Computed values

(100)-oriented Ag3CuIn surface in Pnma, No. 62, 3.5 Å film
functional: LDA
computed band gap: 0.00 eV

LaYSbO4I in I4/mmm, No. 139
functional: HSE06
computed band gap: 2.71 eV

CuGeP2 in I-42d, No. 122
functional: HSE06
computed band gap: 0.00 eV

YLuO3 in R-3, (0001) surface, 9.9 Å film
functional: HSE06
computed band gap: 3.53 eV